First-principles data

With DD-PBE0 on HSE06 geometries, we obtain for a Re atom occupying a Ga lattice site (Re_Ga) in wurtzite GaN (charge +1, spin 1/2, about Cs symmetry, nucleus: Ga with 4 N at 1.94 to 1.97 Å, 3.34 Å from the atom with the most spin) a ⁶⁹Ga quadrupolar coupling constant C_Q of -4.04 MHz and a ∫(ρ↑ − ρ↓) dV over the atom's Voronoi cell of 0.002 electrons.